Calculations on Al8AuPt3 (space group Pm-3m) with r2SCAN (remark: doubtful) yield an AuAl2–PtAl2 mixing energy (Fm-3m endmembers as reference) of -2.355 meV/atom.